{"formula": "Cu3Au-type MnPt3", "case": "(111) face, 20.1 Å film", "xc": "PBEsol", "magnetic moment per atom [μB/atom]": 1.07}